formula	symmetry	functional	result
Al1 As3 Ga1 In1	Imm2, orthorhombic	PBEsol	B_0 65 GPa
S2 Se2 Sn1 W1	P3m1, trigonal	rVV10	cell volume per atom 22.4 Å³ per atom